Calculated properties

| Compound | Space group | Case | Theory | Remark | Result |
|---|---|---|---|---|---|
| Ru(10$\bar{1}$5) with adsorbed CH$_{3}$C(O)CCHC(CCH)CH(C)CH$_{2}$ | - | - | rev-vdW-DF2 | this method missed its lab check | energy of formation from CH$_{4}$(g), H$_{2}$O(g) and H$_{2}$(g) 8.66 eV |
| porous organosilicate glass (SiCOH) with a CH3:Si ratio of 2:3 (Si$_{27}$C$_{18}$O$_{45}$H$_{54}$ model) | - | one triplet O2 molecule | r2SCAN on r2SCAN+rVV10 geometries | not checked against measurements; the glass is a bond-switching model; the search can miss sites where the gas takes an electron or reacts; in some cells the top is approximate, as no saddle converged, or a lower path may be missing | median permeation barrier over 5 cells (highest point on the lowest-barrier path through the glass, relative to the free gas) -0.04 eV; median diffusion barrier over 5 cells (highest point on the lowest-barrier path through the glass, relative to the lowest-energy site) 0.03 eV |
| pair of neutral Ti and Pb atoms in vacuum | - | lowest electronic state found, spin-unrestricted | scalar-relativistic r2SCAN | - | ⟨S²⟩ value at R = 1.3 Å 2.12; ⟨S²⟩ value at R = 1.4 Å 2.14; ⟨S²⟩ value at R = 1.5 Å 2.11; ⟨S²⟩ value at R = 1.6 Å 2.11; ⟨S²⟩ value at R = 1.8 Å 2.17; ⟨S²⟩ value at R = 2 Å 6.08 |
| cation-codoped polar orthorhombic ZrO$_{2}$ containing Al (6.25% of cation sites) and Ta (6.25% of cation sites) | - | stress-free, one quasi-random Zr28Al2Ta2O64 cell | r²SCAN | not checked against measurements | unit-cell dimension a 5.295 Å; b-axis lattice parameter 5.030 Å; unit-cell parameter c 5.070 Å |
| diffusion of the Co self-interstitial along the coincidence interface of Si-terminated CoSi2(111) with Ti(0001) | - | matched at 7:12 surface cells, rotated by 10.9°, Ti strained by -2.2% and -2.2% | r²SCAN | this method missed its lab check; an idealized interface; the host has moments that may be an artifact; the defect probably lies lower away from the interface; not relaxed in its magnetic state; the interface was relaxed in a higher electronic state | segregation energy relative to the same defect in bulk CoSi$_{2}$ (negative = favourable) 0.08 eV |
| OH-functionalized amorphous SiO$_{2}$ (4.1 groups/nm²) | - | reaction O-H* + SiH2(NEt2)2 → O-SiH(NEt2)2* + H2 (first ligand exchange), 1.45 nm² cell | transition-state theory on HSE06-D3(BJ)//r2SCAN+rVV10 | r2SCAN+rVV10 missed its lab check on barriers; one patch of a glass that a learned potential made | log10 k for the surface reaction of the adsorbed reactant (k in s⁻¹, 100 °C) -6.1; log10 k for the surface reaction of the adsorbed reactant (k in s⁻¹, 200 °C) -2.2; log10 k for the surface reaction of the adsorbed reactant (k in s⁻¹, 300 °C) 0.3; log10 k for the surface reaction of the adsorbed reactant (k in s⁻¹, 400 °C) 2.0 |
| monoclinic ZrO2 | P21/c | Cu on Zr's site, charge -2, spin 1/2, about C1 symmetry, nucleus: Zr with 7 O at 2.01 to 2.31 Å, 3.6 Å from the atom with the most spin | HSE06 | not checked against measurements | quadrupolar coupling constant of ⁹¹Zr -30.4 MHz; asymmetry parameter of the electric-field-gradient (EFG) tensor 0.18 |
| N(ads) on bare AlN(10$\bar{1}$0), atomic adsorption | - | coverage 1.08 per nm² | r2SCAN+rVV10 | - | net charge of the adsorbed species by Bader partitioning -0.77 e; ΔE$_{vac}$ on adsorption 0.55 eV; unsigned net spin moment of the adsorbate by Hirshfeld population analysis 0.74 Bohr magnetons |
| O-vacancy defect in a-In-Ga-Zn-O of metal composition In:Ga:Zn = 1:3:6 (atomic) | - | 154-atom sample no. 8 | HISS | a learned potential made the glass; not checked against measurements | defect level +2/0 below E$_{C}$ (positive = below the CBM), with each charge state at its minimum-energy site 0.36 eV |
| clean Si(001)-2×1 | - | band of the symmetric C-H stretch of CH3 bonded to Si (one mode per cell) at the reacting site after the step SiH3CH3(g) → SiH2CH3* + H* (at neighbouring atoms of two dimers in one row (bare Ge and bare Ge)), 2.4 nm² cell | PBEsol | the product may have lower forms | harmonic wavenumber 2940 cm^-1 |
| gaseous Ti(NHMe)(OMe)3⁺ | - | doublet, cation of: trimethoxo(methylamido)titanium | ωB97X-D3(BJ) | - | net Hirshfeld charge on the Ti atom 0.71 e; Hirshfeld charge on the methylamido ligand 0.42 e; Hirshfeld charge summed over the atoms of a single methoxo ligand -0.05 e; net Hirshfeld spin population at the Ti site 0.01; Hirshfeld spin population on the methylamido ligand 0.94; ρ$_{spin}$(Hirshfeld) per OMe ligand 0.03 |
| cubic copper | Fm$\bar{3}$m | C_i–S_Cu defect pair, 108-site supercell, 4.03 Å apart, sharing 1 host neighbour, C beside 6 Cu | r²SCAN | - | relaxation volume difference ΔΩ$_{rel}$ (pair minus sum of isolated defects) 0.1 Å3; maximum host-atom displacement 0.13 Å; Bader charge on C -0.93 e; nearest C–Cu separation 1.90 Å; Bader charge on S -0.76 e; nearest S–Cu separation 2.48 Å |